DFT results

When Ba2PdCu (space group R3m, No. 160) is calculated with rSCAN, the density of states N(E) averaged over approximately E_F ± 0.2 eV is 0.855 states/eV per atom and the average Fermi velocity is 3.473 10⁵ m/s. When Sb2AsS2 (space group C2/m) is calculated with MS0 (remark: doubtful: it includes the strain energy of another functional's geometry), the E_f is -0.13 eV per atom. We ran DFT-r2SCAN on Hg2Cd2Se3Te (space group Pm, No. 6) (remark: without LO-TO splitting) and found that its highest-frequency Γ mode without LO–TO splitting is 184 cm-1. When GaAl4AsSb4 (space group R3m, No. 160) is calculated with optB86b-vdW, the calculated E_gap is 0.00 eV. We ran DFT-r2SCAN on LaYGe2 (space group Amm2, No. 38) and found that its density of states N(E) averaged over approximately E_F ± 0.2 eV is 0.623 states/eV per atom, its average Fermi velocity is 3.700 10⁵ m/s, its free-carrier plasma energy averaged over all directions is 3.222 eV and its bulk resistivity × MFP, directional mean is 20.70 10⁻¹⁶ Ω m². We ran MACE-MPA-0 (machine-learned potential) on anti-Ruddlesden-Popper Sr4Sb2O (space group I4/mmm, No. 139) and found that its K_0 is 41 GPa. We ran DFT-PBEsol on MoCo8 (space group I4/mmm, No. 139) (remark: without LO-TO splitting) and found that its highest-frequency Γ mode without LO–TO splitting is 285 cm-1. When CsZnP (space group P-6m2, No. 187) is calculated with DFT-PBEsol, the E_f is -0.41 eV per atom.